First-principles data

IrNi₇Ta₄ (C2/m, No. 12) by DFT (PBEsol) → longitudinal speed of sound in a polycrystal 5.014 km/s, transverse speed of sound in a polycrystal 2.445 km/s, elastic Debye temperature 347.6 K
AlGaTe3 (P21/m) by r2SCAN+D3(BJ) → lowest optical phonon at the zone centre (negative if imaginary) 17.20 cm⁻¹
AsHSr (P2₁/m, No. 11), biaxial ε∥ = +0.8%, (010) plane by PET-OMAD-S (machine-learned potential) → volume 21.6 Å³/atom
Zn3Cd2HgTe6 (P3m1) by hybrid DFT (HSE06) (remark: without LO-TO splitting) → highest zone-center phonon 191 cm-1
AgK₂O₄P (I4̄2m, No. 121) by DFT (r2SCAN) → density 3.511 g/cm³, mean distance to the nearest neighbour 1.912 Å, lattice constant a 4.927 Å, lattice constant c 10.95 Å, mean distance from the K site to its 4 nearest neighbours 2.572 Å
RuZn₃ (Pmmm, No. 47) by TM (remark: doubtful: the cell isn't fully relaxed) → density of states within about 0.2 eV of the Fermi level 0.695 states/eV per atom, mean Fermi velocity 4.063 10⁵ m/s
GaNi₂Y₂ (Immm, No. 71), biaxial ε∥ = +1.5%, (001) plane by hybrid DFT (HSE06) → lowest optical phonon at the zone centre (negative if imaginary) 118.1 cm⁻¹
AsP₉Sb₂ (P1, No. 1) by rVV10 → lowest optical phonon at the zone centre (negative if imaginary) 55.85 cm⁻¹
AgGaPd₂ (I4/mmm, No. 139) by DFT (r2SCAN) → density 10.69 g/cm³, mean distance to the nearest neighbour 2.725 Å, lattice constant a 4.131 Å, lattice constant c 7.111 Å, mean distance from the Pd site to its 12 nearest neighbours 2.790 Å
Al₂Hf (P6/mmm, No. 191), fixed YAl₂ cell by PBEsol+SOC → calculated band gap 0.00 eV
LiZrPtIn (F-43m) by MACE-MPA-0 (machine-learned potential) → longitudinal speed of sound in a polycrystal 4.642 km/s, transverse speed of sound in a polycrystal 2.497 km/s, elastic Debye temperature 320.1 K
Cd₂Mn₅Te₇ (R3m, No. 160) by MACE-MPA-0 (machine-learned potential) (remark: not the ground state) → volume 34.1 Å³/atom
CdMg₂O₈Pt₂Zn (Imm2, No. 44) by AM05 → electron effective mass 0.48 m_e
SiVW (I4mm, No. 107) by DFT (r2SCAN) (remark: doubtful: differences from other cells or methods may come from unequal k-meshes, smearings or other settings; without LO-TO splitting) → highest zone-center phonon 359 cm-1
Be₂Cd₂S₃Se (Amm2, No. 38) by DFT (r2SCAN) → volume 20.1 Å³/atom
Al₃Bi₂P (P3m1, No. 156) by DFT (PBEsol) → elastic constant C33 104.7 GPa, elastic constant C44 22.99 GPa, Poisson's ratio (Hill average) 0.287, longitudinal speed of sound in a polycrystal 4.044 km/s, transverse speed of sound in a polycrystal 2.209 km/s, elastic Debye temperature 242.3 K
V2MoN3 (R32), on the lattice of Ta2MoN3 by DFT (PBEsol) → lowest optical phonon at the zone centre (negative if imaginary) 198.6 cm⁻¹
Cu3Co (Pm-3m) by DFT (r2SCAN) → calculated band gap 0.00 eV
Mg₄O₈SiSn (P3m1, No. 156) by PET-OMAD-S+D3(BJ) (machine-learned potential) → volume 11.0 Å³/atom
ordered Sr₀.₅Ca₁.₅Cu (P4mm, No. 99) by DFT (r2SCAN) → formation energy 0.02 eV/atom
Sn3GeO8 (P-4m2), -1% biaxial strain in the (110) plane by DFT (PBEsol) → lowest optical phonon at the zone centre (negative if imaginary) 49.42 cm⁻¹, mean electronic relative permittivity 4.231, long-wavelength refractive index (mean over directions) 2.057
GeNiPd (P4/nmm, No. 129), +1.5% [110] uniaxial strain, lateral dimensions fixed by TASK → density of states within about 0.2 eV of the Fermi level 0.157 states/eV per atom
P₂SSe₃Zr₄ (Pm, No. 6), under uniaxial strain of -2.25% in the [100] direction by MS-B86bl (remark: doubtful) → density of states within about 0.2 eV of the Fermi level 0.328 states/eV per atom
F₆PdSr (Fm3̄m, No. 225), biaxial ε∥ = +2%, (001) plane by hybrid DFT (HSE06) → calculated band gap 4.46 eV